| formula | symmetry | system | method | remark | result |
|---|---|---|---|---|---|
| CdAt3 | C2 | - | r²SCAN | - | lowest zone-centre optic mode frequency (negative when imaginary) 22.30 1/cm; ⟨ε∞⟩ 5.358; orientationally averaged refractive index in the long-wavelength limit 2.315 |
| ZrS2Br2 | C2/m | -1% biaxial strain in the (001) plane | HSE06+D3 | - | lowest zone-centre optic mode frequency (negative when imaginary) 60.74 1/cm |
| AlCu2ScSe4 | I-42m, tetragonal | +0.5% biaxial strain in the (001) plane | PBEsol | - | lowest zone-centre optic mode frequency (negative when imaginary) 46.33 1/cm |
| NiAu2Zn | I-4m2 | - | PBEsol | - | lowest zone-centre optic mode frequency (negative when imaginary) 113.3 1/cm; phonon-limited basal-plane resistivity at 300 K 7.682 uOhm cm; phonon-limited resistivity along the c axis at 300 K 3.609 uOhm cm; λe-ph 0.167; electron mean free path at 300 K 19.12 nm |
| AgCu2Sr | R-3m, rhombohedral | - | PBEsol | - | lowest zone-centre optic mode frequency (negative when imaginary) 63.68 1/cm; phonon-limited basal-plane resistivity at 300 K 8.155 uOhm cm; phonon-limited resistivity along the c axis at 300 K 26.62 uOhm cm; λe-ph 0.297; electron mean free path at 300 K 12.68 nm |
| AsN3Nb2Ta2 | Pmm2, orthorhombic | - | MACE-MPA-0 (machine-learned potential) | doubtful: it relaxed to a cell whose proportions differ from the given one's by over 8% | lowest zone-centre optic mode frequency (negative when imaginary) 59.12 1/cm |
| AlF6Y | Fm-3m, cubic | +3% biaxial strain in the (001) plane | r²SCAN | - | lowest zone-centre optic mode frequency (negative when imaginary) 62.84 1/cm; ⟨ε∞⟩ 1.873; orientationally averaged refractive index in the long-wavelength limit 1.369; birefringence n∥ − n⊥ relative to the optic axis -0.003 |
| ordered InP0.5Sb0.5 | I-42d, tetragonal | - | PET-MAD-S 1.6 (machine-learned potential) | - | lowest zone-centre optic mode frequency (negative when imaginary) 49.25 1/cm; orientation-averaged phonon thermal conductivity at 300 K 12.60 W m-1 K-1; κ_lat ⊥ c at 300 K 12.73 W m-1 K-1; κL,c(300 K) 12.32 W m-1 K-1; directionally averaged lattice thermal conductivity at 300 K without isotope scattering 12.65 W m-1 K-1 |
| In2RbSe4Tl | P-6m2, hexagonal | -1% biaxial strain in the (10-10) plane | PBEsol | - | lowest zone-centre optic mode frequency (negative when imaginary) 35.23 1/cm |
| AsClSe | C2/m, monoclinic | at 1 GPa | HSE06+D3(BJ) | - | lowest zone-centre optic mode frequency (negative when imaginary) 64.18 1/cm |
| AlCuRu | Fmmm, orthorhombic | - | PBEsol | - | lowest zone-centre optic mode frequency (negative when imaginary) 103.1 1/cm; λe-ph 0.399; electron mean free path at 300 K 4.548 nm |
| Be3Se4Zn | P-43m, cubic | at 5 GPa | r²SCAN | - | lowest zone-centre optic mode frequency (negative when imaginary) 104.8 1/cm |